crystal & system & theory & remark & Bader charge on the attacked Zn atom [e] & Bader charge q(O) of the leaving atom [e] \\
\hline
amorphous ZnSnO3 & reaction Zn-O + HF → Zn-F + H-O of one molecule with one Zn-O bond, at one 2.07 Å bond picked for a low transition state, with the attacked Zn bonded to 4 O, and the leaving O to 3 Zn and 1 Sn at angles of 97°, 111° and 125° to the bond, before the molecule comes & r²SCAN+rVV10 & a learned potential made the glass & 1.32 & -1.26 \\